r²SCAN, for the best-conducting or the mean polarisation predicts that BiSn2Te2 in R-3m has a lowest plasmon energy for the most conductive or the average polarisation of 15.76 eV. r²SCAN+rVV10 predicts that spinel Lu2CdSe4 has a net spin moment of 0.0 μB/atom. an independent-particle absorption spectrum (r²SCAN, shifted to HSE06's gap) predicts that RbP4N7 in Pnma has a birefringence (λ = 589 nm) of 0.040, a RI at 589 nm of 1.98 and a calculated optical absorption edge minus bandgap of 0.26 eV. strained cells' levels (r²SCAN, without spin-orbit coupling) gives PdGeS3 in C2/m (temperature: 300, bands: hse06, carriers: holes, doping: 19) a valence-band deformation potential of 1.1 eV.